First-principles data

Cu solute atom at the Σ3 (111) symmetric tilt grain boundary about [1-10] in fcc Al, 0.83 nm² per solute atom; r²SCAN (remark: not checked against measurements); segregation energy to the free surface, referenced to a substitutional solute in bulk Al, most favourable site on either fracture surface (negative favours segregation): 0.05 eV
non-crystalline Ga-Zn oxide of metal composition Ga:Zn = 2:1, O atom (bonded to 2 Ga and 1 Zn at 1.79 to 2.05 Å), non-defective cell, melt-quench realization 2; r²SCAN (remark: such values missed their lab check; a learned potential made the glass); nuclear quadrupole coupling constant C_Q of ¹⁷O: 4.97 MHz; asymmetry parameter η of the electric field gradient tensor: 0.58